amorphous In-Zn mixed oxide with a molar In-to-Zn ratio of 1:2, O atom (bonded to 2 In and 2 Zn; 3.43 Å from the defect) at an O vacancy holding one H (charge +1; as H on metal; the missing O was bonded to 5 Zn; nearest metals Zn at 1.9 Å, Zn at 2.0 Å, Zn at 2.1 Å, Zn at 2.4 Å and Zn at 2.5 Å) | r²SCAN (remark: such values missed their lab check; a learned potential made the glass) | ¹⁷O NMR quadrupolar coupling parameter C_Q: -2.22 MHz | quadrupole asymmetry parameter η: 0.56
amorphous In-Zn mixed oxide with a molar In-to-Zn ratio of 5:1, O atom (bonded to 3 In at 2.07 Å), defect-free, quenched sample 4 | r2SCAN with semicore states (remark: such values missed their lab check; a learned potential made the glass) | ¹⁷O NMR quadrupolar coupling parameter C_Q: 5.83 MHz